Compound, Symmetry, Theory, Phonon-limited resistivity at 300 K [μΩ cm], experiment
Ir1 Li2 Pt1, "P-6m2, no. 187", GGA-PBEsol, 7, -
C2 Ir1 Y1, "Amm2, no. 38", GGA-PBEsol, 36, -
Co1 Nb1 P2, "P63/mmc, no. 194", r²SCAN, 20, -
Cs1 P3 Pd4, "P4/mmm, no. 123", GGA-PBEsol, 45, -
NaCl-type LuS, -, r²SCAN, 27, -
K1 Pt2 Sb2 Th1, "P-3m1, no. 164", r²SCAN, 46, -
gamma-TiH, P42/mmc, r²SCAN, 31, -
rock-salt SnAs, "Fm-3m, no. 225", r²SCAN, 9, resistivity = 50 μΩ cm (298 K)